formula, space group, system, functional, remark, result
MgZn4O5, Immm, -1% biaxial strain in the (001) plane, r2SCAN meta-GGA, -, maximum first-shell Zn–neighbour separation r_max 2.149 angstrom; (001) out-of-plane strain 0.811 %
Zn4SeTe2S, Cm, +0.8% uniaxial strain along [001], HSE06 hybrid DFT, -, maximum first-shell Zn–neighbour separation r_max 2.670 angstrom; average Poisson strain -0.215 %
LaZnSi2, #11, +1.5% uniaxial deformation along [100], r2SCAN meta-GGA, -, maximum first-shell Zn–neighbour separation r_max 2.550 angstrom; average Poisson strain -0.383 %
MgZnO2, C2/m, +3% biaxial strain in the (001) plane, r2SCAN meta-GGA, -, maximum first-shell Zn–neighbour separation r_max 2.204 angstrom; (001) out-of-plane strain -1.756 %
Ag2Zn5Al, Pbam, +2% biaxial strain in the (010) plane, r2SCAN meta-GGA, -, maximum first-shell Zn–neighbour separation r_max 2.901 angstrom; (010) out-of-plane strain -1.777 %
MgCd4Zn2Te7, #44, -2% uniaxial deformation along [100], r2SCAN meta-GGA, -, maximum first-shell Zn–neighbour separation r_max 2.688 angstrom; average Poisson strain 0.622 %
Rh3Zn, #44, -1.5% (100) biaxial strain, r2SCAN meta-GGA, -, maximum first-shell Zn–neighbour separation r_max 2.756 angstrom; (100) out-of-plane strain 1.301 %
Cu2ZnSiSe4, #31, -1% (010) biaxial strain, HSE06 hybrid DFT, -, maximum first-shell Zn–neighbour separation r_max 2.495 angstrom; (010) out-of-plane strain 0.919 %
Ag3Zn6Ga2BO12, #23, +2.25% (010) biaxial strain, r2SCAN meta-GGA, -, maximum first-shell Zn–neighbour separation r_max 2.023 angstrom; (010) out-of-plane strain -3.912 %
Au2ZnSiSe4, Pmn21, -2% uniaxial strain along [001], r2SCAN meta-GGA, -, maximum first-shell Zn–neighbour separation r_max 2.919 angstrom
Cu2ZnSnS4, #31, pressurized to 4 GPa, HSE06 hybrid DFT, -, maximum first-shell Zn–neighbour separation r_max 2.325 angstrom; volumetric change -4.887 %
Pb5ZnSe6, #12, +2% uniaxial deformation along [001], r2SCAN meta-GGA, -, maximum first-shell Zn–neighbour separation r_max 2.442 angstrom; average Poisson strain -0.552 %
Zn2LaAuTe4, P2/m, at 2 GPa, r2SCAN meta-GGA, doubtful: the cell's symmetry or starting geometry may have kept it from a lower structure, maximum first-shell Zn–neighbour separation r_max 2.906 angstrom; volumetric change -4.461 %
Cd3Zn2Te5, Cm, -1.6% biaxial strain in the (100) plane, r2SCAN meta-GGA, -, maximum first-shell Zn–neighbour separation r_max 2.665 angstrom; (100) out-of-plane strain 1.477 %
AuCuZn2, #59, -2.4% (001) biaxial strain, r2SCAN meta-GGA, doubtful: two programs disagree under PBEsol, maximum first-shell Zn–neighbour separation r_max 2.831 angstrom
C12H14N4O6Zn, #2, pressurized to 0.5 GPa, r2SCAN+D3(BJ), -, maximum first-shell Zn–neighbour separation r_max 2.108 angstrom; volumetric change -3.398 %